Ba₂CaFeO₆ in Fm-3m, calculated at 300 K | r²SCAN+U (remark: metallic, and in good metals electrons carry most of the heat; the lattice part leaves out scattering by electrons, so may be too high) | lattice thermal conductivity 4.5 W/(m K) | isotopically pure lattice thermal conductivity 4.5 W/(m K) | lattice thermal conductivity in 100 nm grains 2.7 W/(m K) | lattice thermal diffusivity 1.8 mm²/s | isochoric heat capacity 2.48 MJ/(m³ K) | heat capacity weighted anharmonic linewidth percent of frequency 3.2